PBE run on tungsten digermanide in I4/mmm finished: electronic DOS in a window of about ±0.4 eV centered on the Fermi energy = 0.287 states/eV per atom
PBEsol run on full-Heusler MnRh2Ti finished: electronic DOS in a window of about ±0.4 eV centered on the Fermi energy = 0.487 states/eV per atom, spin polarisation near the Fermi level = 2.61 %, highest spin moment of any atom = 3.658 μB
RPBE run on Ge3Sn in Pmn2_1 finished: electronic DOS in a window of about ±0.4 eV centered on the Fermi energy = 0.074 states/eV per atom
r2SCAN run on beta-Ti3Au in Pm-3n, Hf substituting for Ti, 16.7% Hf finished: electronic DOS in a window of about ±0.4 eV centered on the Fermi energy = 0.987 states/eV per atom
PBEsol run on Ti4BNS2 in P-3m1, O substituting for N, 1 in 4 finished: electronic DOS in a window of about ±0.4 eV centered on the Fermi energy = 0.312 states/eV per atom
PBE run on TiOsP in P-62m, Nb at the Ti position (Nb_Ti), x_Nb = 11.1% finished: electronic DOS in a window of about ±0.4 eV centered on the Fermi energy = 0.595 states/eV per atom
PBE run on TaNbCo4 in F-43m finished: electronic DOS in a window of about ±0.4 eV centered on the Fermi energy = 1.522 states/eV per atom, spin polarisation near the Fermi level = -7.85 %, highest spin moment of any atom = 0.268 μB
PBEsol run on Ga3Al3N5P in P3m1, neutral Ga vacancy (site 1 of 3), 36-atom cell finished: electronic DOS in a window of about ±0.4 eV centered on the Fermi energy = 0.223 states/eV per atom
PBE run on NbSF2 in P4/mmm, neutral S vacancy (V_S), 32-atom supercell finished: electronic DOS in a window of about ±0.4 eV centered on the Fermi energy = 0.577 states/eV per atom
PBE run on Lu3Pt3InSn2 in Amm2 finished: electronic DOS in a window of about ±0.4 eV centered on the Fermi energy = 0.434 states/eV per atom, mixing enthalpy with respect to P-62m LuPtSn and P-62m LuPtIn = -1.110 meV atom⁻¹
MS2 run on FeNi6Sb in P4/mmm, neutral Fe vacancy (V_Fe), 32-atom supercell finished: electronic DOS in a window of about ±0.4 eV centered on the Fermi energy = 0.622 states/eV per atom, spin polarisation near the Fermi level = -42.61 %, net μ_spin per cell = 21.27 μB, highest spin moment of any atom = 3.099 μB
PBE run on Y2AlSi2 in C2/m, neutral Y vacancy (V_Y), biaxial ε∥ = +1.5% on (001), 35 atoms/cell finished: electronic DOS in a window of about ±0.4 eV centered on the Fermi energy = 0.490 states/eV per atom